Computed values

## SrGeRuO5 [C2/c]
r2SCAN results
elastic constant (C46): 23.1 GPa